Calculated properties

r2SCAN+rVV10 gives the reaction O-H* + O-Sn(OH)3* → (O)2Sn(OH)2* + H2O (condensation; following O-H* + SnCl4 → O-SnCl3* + HCl and then O-SnCl3* + H2O → O-SnCl2(OH)* + HCl and then O-SnCl2(OH)* + H2O → O-SnCl(OH)2* + HCl and then O-SnCl(OH)2* + H2O → O-Sn(OH)3* + HCl; the grafted Sn is bonded to one O and one OH of the surface) on hydroxylated rutile SnO₂(110) with 4.7 terminal OH and 4.7 bridging OH per nm² (1.29 nm² surface cell) (remark: not checked against measurements; sensitive to the slab's thickness) a reaction energy (to the separated products) of 1.36 eV, a reaction energy (to the separated products, at the best site found) of 1.09 eV, a reaction energy (to the adsorbed products, before desorption) of 0.08 eV and a desorption energy of the gaseous product of 1.28 eV.
optB88-vdW//rev-vdW-DF2 gives Mo(CH₂CHCH₂)(CO)₂* → Mo(CO)₂* + CH₂CHCH₂* on Mo(111) (remark: this method puts whole depositions too far uphill) a reaction energy (each species adsorbed separately) of 0.34 eV.
r2SCAN on r2SCAN+rVV10 geometries predicts that the reaction Si-H + CH3OH → Si-OCH3 + H2 of one molecule with one Si-H bond in hydrogenated amorphous silicon carbide (SiC:H) with 42% H (modelled as Si40C44H60) (at one 1.48 Å bond picked as typical, with the attacked Si bonded to 1 H, 1 C and 2 Si, and the leaving H to 1 Si) (remark: the same calculation in r2SCAN+rVV10 missed its lab check on reaction energies; the glass is a bond-switching model) has a reaction energy (from the free gas and the empty glass, with the by-product removed to the gas, negative if favourable) of 0.59 eV.
r2SCAN+rVV10 gives the reaction O-H* + Ti(NMe2)4 → O-Ti(NMe2)3* + HNMe2 (first ligand exchange) on GaN(0001) with OH on 75% and H₂O on 25% of the top-layer Ga atoms (1.05 nm² surface cell) (remark: not checked against measurements; other bonds change too; the polar slab has an unscreened field) a reaction energy (from the separated reactants to the separated products) of -2.59 eV and a reaction energy (from the separated reactants to the adsorbed products, before desorption) of -1.55 eV.